First-principles data

r²SCAN run on N on O's site in amorphous InGaZnO4 of low density (5.24 g/cm³), at an O site originally bonded to Ga at 1.82 Å, In at 2.15 Å, In at 2.19 Å (remark: a learned potential made the glass; not checked against measurements, and a related check on crystals missed; a single hole may be bound too weakly; one site in one model) finished: Ec − ε(0/+) = 1.36 eV, Ec − ε(−/0) = 0.16 eV, ε(0/+) − Ev = 0.04 eV, ε(−/0) − Ev = 1.24 eV
HSE06 (relaxed in HSE06) run on interstitial hydrogen in amorphous indium gallium zinc oxide (In:Ga:Zn = 1:2:1), averaged across sites (remark: a learned potential made the glass; not checked against measurements; the RPA puts such levels lower in energy) finished: thermodynamic transition level (+1/-1) below EC (only the hydride considered at q = -1) = -0.62 eV
DD-PBE0 run on one N atom replacing one O atom in amorphous In-Ga-Zn oxide (In:Ga:Zn atomic ratio 1:1:2), at an O position whose bonds measured 1.92 and 1.95 Å to Zn and 2.11 Å to In before the defect was introduced (remark: a learned potential made the glass; not checked against measurements, and a related check on crystals missed; a single hole may be bound too weakly; one site in one model) finished: Ec − ε(−/0) = 1.14 eV, ε(−/0) − Ev = 2.33 eV
DD-PBE0 run on O-site F in amorphous In-Zn mixed oxide ([In]:[Zn] = 1:2), averaged across sites (remark: a learned potential made the glass; not checked against measurements; some sites trap no further electrons; some of its traps are shallow in r2SCAN, and may ionise in a larger cell) finished: Ec − ε(−/+) = -0.68 eV
HSE06 (relaxed in HSE06) run on an O vacancy in amorphous Ga-Zn oxide (Ga:Zn = 1:5), mean over samples (remark: a learned potential made the glass; not checked against measurements; the RPA puts such levels lower in energy) finished: EC − ε(+2/0) with each charge state at its lowest-energy site = 0.07 eV
HISS run on O vacancy in amorphous In–Ga–O with a cation ratio In:Ga of 2:1, 180-atom supercell, sample 8 (remark: a learned potential made the glass; not checked against measurements) finished: EC − ε(+2/0) with each charge state at its lowest-energy site = -0.47 eV
DD-PBE0 run on one F atom replacing one O atom in amorphous In-Ga-Zn oxide (In:Ga:Zn atomic ratio 1:4:1), site: O, original bonds: O–Ga 1.88 Å, O–Ga 1.89 Å, O–Ga 2.00 Å (remark: a learned potential made the glass; not checked against measurements; one site in one model; may include the glass's own relaxation; the ion has left its site, so it's more like an interstitial near a neutral vacancy; includes a lasting rearrangement of the glass) finished: Ec − ε(−/+) = 0.04 eV
HSE06 (relaxed in HSE06) run on O interstitial in amorphous Ga-Zn-O (Ga:Zn = 1:2), where the defect of charge 0 is a peroxide species, first O coordinated to Ga at 1.95 Å and Zn at 2.07 and 2.25 Å, second to Zn at 2.07 and 2.09 Å (remark: a learned potential made the glass; not checked against measurements, and a related check on crystals missed; one site in one model) finished: Ec − ε(−/0) = 1.40 eV, Ec − ε(2−/−) = 1.63 eV, ε(2−/0) − Ev = 1.26 eV, ε(−/0) − Ev = 1.37 eV, ε(2−/−) − Ev = 1.15 eV
r²SCAN run on V_OH defect (one H inside an O vacancy) in a-In-Ga-Zn-O with In:Ga:Zn = 5:1:6, averaged across sites (remark: a learned potential made the glass; not checked against measurements; the RPA puts such levels lower in energy; leaves out sites that trap nothing, so probably too deep for the whole film; some of its traps are shallow in r2SCAN, and may ionise in a larger cell) finished: Ec − ε(−/+) = -1.19 eV, thermodynamic transition level ε(+1/-1) measured downwards from the CBM, after any downhill hop in each charge state = -1.32 eV
r²SCAN run on interstitial O2 in amorphous InGaZnO_x (In:Ga:Zn = 3:1:1), cavity-adjacent position occupied in the 0 charge state by spin-triplet O2, both O atoms uncoordinated by metal (remark: a learned potential made the glass; not checked against measurements, and a related check on crystals missed; one site in one model; in a larger cell the conduction band may take its electrons; includes a lasting rearrangement of the glass) finished: Ec − ε(2−/−) = -0.06 eV
HSE06 run on O interstitial in amorphous In-Zn-O (In:Zn = 1:3), at a site where it rests at charge 0 as a peroxide ion, with O bonded to Zn at 1.99 Å, In at 2.20 Å, In at 2.52 Å, and O bonded to Zn at 1.95 Å, In at 2.14 Å (remark: a learned potential made the glass; not checked against measurements, and a related check on crystals missed; the RPA puts such levels lower in energy; one site in one model) finished: Ec − ε(2−/0) = 0.40 eV
r²SCAN run on one N atom replacing one O atom in amorphous In-Ga-Zn oxide (In:Ga:Zn atomic ratio 2:1:2), O site with Ga–O = 1.80 Å, Zn–O = 1.96 Å and In–O = 2.10 Å before defect formation (remark: a learned potential made the glass; not checked against measurements, and a related check on crystals missed; the RPA puts such levels lower in energy; one site in one model) finished: Ec − ε(−/+) = 0.70 eV
HSE06 run on O-site F in amorphous In-Ga mixed oxide ([In]:[Ga] = 3:1), mean for 4 sites with 3 indium and 1 gallium next to the oxygen being replaced (remark: a learned potential made the glass; not checked against measurements; some sites trap no further electrons; some of its traps are shallow in r2SCAN, and may ionise in a larger cell) finished: Ec − ε(−/+) = -1.31 eV
DD-PBE0 run on one F atom replacing one O atom in amorphous In-Ga-Zn oxide (In:Ga:Zn atomic ratio 10:1:1), averaged across sites (remark: a learned potential made the glass; not checked against measurements; some sites trap no further electrons; some of its traps are shallow in r2SCAN, and may ionise in a larger cell) finished: Ec − ε(−/+) = -0.82 eV
r²SCAN run on interstitial H in amorphous In-Zn oxide (In:Zn = 1:5), 150-atom sample no. 2 (remark: a learned potential made the glass; not checked against measurements; the RPA puts such levels lower in energy) finished: E_CBM − ε(+1/-1) for the lowest-energy site at each q (hydride only at q = -1) = -1.38 eV
DD-PBE0 run on O-site N in amorphous In-Ga mixed oxide ([In]:[Ga] = 1:5), at an O position whose bonds measured 1.82 and 1.85 Å to Ga and 2.13 Å to In before the defect was introduced (remark: a learned potential made the glass; not checked against measurements, and a related check on crystals missed; one site in one model) finished: Ec − ε(−/+) = 1.84 eV, ε(−/+) − Ev = 2.38 eV